Computed values

formula	symmetry	functional	remark	result
Mn(NH3)O	P21/m	r²SCAN+rVV10	-	volume 8.9 Å³/atom
Na2BeC4	P42/nmc	GGA-PBEsol	-	density 1.80 g/cm³
Zr2Cu	P6222	r2SCAN meta-GGA	the magnetic order is undecided	net magnetic moment 0.06 μB/atom
KPtAs	P213	r²SCAN+rVV10	-	formation energy -0.61 eV/atom